Simulation summary

compound & symmetry & method & remark & CuAgCl2–NaAgCl2 mixing energy (P-4m2 endmembers as reference) [meV per atom] \\
\hline
NaCu2Ag3Cl6 & C2 & GGA-PBEsol & doubtful: the cell and its end members may not have kept one structure & -2.19 \\